Computed values

| Compound | Case | Theory | Shortest Ti–N bond length [Å] | Largest bond length d(Ti–N) [Å] | Surface–adsorbate Ti–N bond length [Å] |
|---|---|---|---|---|---|
| bare, unpassivated (100) TiN | surface Ti atom (bonded to 5 N, and to N of the adsorbate; 0.1 Å below the adsorbate-free surface's top heavy atom; one of 2 alike) beside intact adsorbed N2H4, coverage 0.86 × 10¹⁴ cm⁻² | r2SCAN+rVV10 | 2.05 | 2.14 | 2.43 |